First-principles data

r²SCAN+rVV10 gives Sc$_{5}$PbB$_{8}$Bi in P3m1, trigonal a volumetric mass density of 6.04 g/cm^3, an energy relative to the most stable decomposition products of 100 meV per atom, an atomisation energy per atom of 5.89 eV per atom and a N(E$_{F}$) of 0.42 per eV per atom.